Calculations on MgCu7S5Se3 (space group P3m1, no. 156) ((0001) biaxial strain, ε∥ = +1.5%, ε⊥ = 0) with PET-MAD-S 1.6 (machine-learned potential) yield a strain energy of 4.439 meV/atom and a mean biaxial stress (tension positive) of 2.426 GPa.

Calculations on Hf2Sn3S2Se8 (space group P3m1, no. 156) ((0001) in-plane biaxial strain of +3%) with rev-vdW-DF2 yield a strain energy of 16.51 meV/atom and a mean biaxial stress (tension positive) of 3.364 GPa.